Calculated properties

r2SCAN gives cubic BiAg4Sb in No. 216 a states at Fermi level with spin-orbit coupling of 0.34 per eV per atom.
r2SCAN gives tetragonal Al6WZr in No. 123 a states at Fermi level with spin-orbit coupling of 0.30 per eV per atom and a cohesive energy with spin-orbit coupling of 4.67 eV/atom.